Simulation summary

the GePd5RuSi2(110) surface (Amm2, no. 38) (thickness t = 3.5 Å) was studied in DFT-PBEsol, where its work function Φ equals 4.67 eV.
Within DFT-PBEsol, a neutral vacant Sc site (VSc) (13-fold site) in Au2MgSc3 (P4/mmm, no. 123) (supercell of 54 atoms) is found to have an average nearest-neighbor outward relaxation at the defect site of -0.033 Å and a largest host-atom relaxation distance of 0.666 Å.
the CHf2N2Nb(110) surface (I4mm, no. 107) (thickness t = 4.5 Å) was studied in DFT-PBEsol, where its surface formation energy equals 1.74 J/m2.
Within DD-r²SCANH, neutral antisite Al on the As sublattice (AlAs) (next to 4 Al) in ordered In0.2Al0.8P0.4As0.6 (I-4m2, no. 119) (supercell of 30 atoms) is found to have a calculated highest occupied to lowest unoccupied eigenvalue gap of 0.601 eV, a cell spin magnetic moment of 2 Bohr magnetons and a largest atomic spin magnetic moment of 0.378 Bohr magnetons.
the AlAu(0001) surface (P63/mcm, no. 193) (thickness t = 9.5 Å) was studied in vdW-DF2, where its work function Φ equals 4.86 eV.
Within DFT-HSE06, Zn substituting for Al (next to 8 Ni) in Ni3CuAl4 (Pmmm) (1 in 16) is found to have a mean density of states in a window of roughly ±0.4 eV centred on EF of 0.250 states/eV per atom.
AuIn3Sr2 (Cm, no. 8) was studied in r²SCAN+D3(BJ)-ATM, where its mean density of states in a window of roughly ±0.4 eV centred on EF equals 0.432 states/eV per atom.
Within PET-OMat-S (machine-learned potential), Lu5Ni2Ru4Y (I4/mmm, no. 139) is found to have a transverse elastic wave velocity in the polycrystal of 2.105 km/s and a Debye temperature from elastic wave velocities of 265.0 K.
Within DFT-r2SCAN, the GaPdY(001) surface (Pnma, no. 62) (thickness t = 3.8 Å) is found to have a nearest-neighbor distance averaged over all atoms of 2.574 Å, a slab thickness between the outermost nuclei of 2.695 Å and a minimum atomic pair distance r_min of 2.543 Å.
the AgMnSe2(10-10) surface (P-3m1, no. 164) (thickness t = 6.5 Å) was studied in optB88-vdW (remark: doubtful: it includes the strain energy of another functional's geometry), where its surface formation energy equals 0.56 J/m2.
Within MACE-MPA-0 (machine-learned potential), BaCaGa (P4/nmm, no. 129) is found to have a Voigt–Reuss–Hill shear modulus of 10.49 GPa, a polycrystalline Young's modulus (Hill) of 27.09 GPa, a second-order elastic constant C11 of 34.96 GPa, a second-order elastic constant C12 of 10.24 GPa, a second-order elastic constant C13 of 16.71 GPa and a second-order elastic constant C33 of 39.86 GPa.
Within WC, AlGaPt2Sr (I-4m2, no. 119) is found to have a mean density of states in a window of roughly ±0.2 eV centred on EF of 0.459 states/eV per atom.
the CrIr(100) surface (Pmma, no. 51) (thickness t = 8.3 Å) was studied in DFT-PBEsol, where its work function Φ equals 5.12 eV.
Within HSE06+BSE, a 2D slab of ordered In0.75Ga0.25Te0.5Se0.5 (Pm, no. 6) (1-layer) is found to have an exciton binding energy (lowest direct state) of 0.496 eV and a lowest bright exciton energy of 1.483 eV.
A neutral O interstitial defect (O_i) in CuPd14Pt (Amm2, no. 38) (supercell of 48 atoms) was studied in DFT-HSE06, where its mean density of states in a window of roughly ±0.4 eV centred on EF equals 1.105 states/eV per atom.
Within DFT-PBEsol, the (010) surface of Hf6In5Sb (Cmmm) (13.2 Å film) is found to have a mean density of states in a window of roughly ±0.2 eV centred on EF of 0.697 states/eV per atom.
the tetragonal chromium monoboride(100) surface (thickness t = 4.3 Å) was studied in PBEsol+DMFT, where its largest screened d-shell local moment in the paramagnetic phase equals 1.699 Bohr magnetons, its max. instantaneous d moment equals 2.598 Bohr magnetons and its quasiparticle mass enhancement 1/Z equals 2.464.
Within DFT-HSE06, AuRu2Sc3 (P4/mmm, no. 123) is found to have a mean density of states in a window of roughly ±0.4 eV centred on EF of 0.337 states/eV per atom.
Within DFT-r2SCAN, the ordered Ba0.5Ca0.5PtGa(11-20) surface (P-3m1, no. 164) (thickness t = 8.8 Å) is found to have a work function Φ of 3.01 eV.
Within r²SCAN+SOC, AuCu8 (I4/mmm, no. 139) is found to have a calculated band gap of 0.00 eV.
A Se-on-C substitution (SeC) in CGaMo2 MAX phase (P63/mmc, no. 194) (1/8 substitution) was studied in DFT-PBEsol, where its mean density of states in a window of roughly ±0.4 eV centred on EF equals 0.562 states/eV per atom.
Within MN15, Rb2CuAgHfTe4 (C222) is found to have a calculated band gap of 3.21 eV.
Within HISS, the (001) surface of InP (P42/mnm) (18.7 Å film) is found to have a conduction band minimum below the vacuum level of 3.98 eV. Experiment gives InP (cubic, F-43m) an electron affinity of 4.38 eV.
the ordered In0.4Ga0.2Al0.4As(100) surface (C2, no. 5) (thickness t = 13.9 Å) was studied in DFT-PBEsol, where its conduction band minimum below the vacuum level equals 3.85 eV.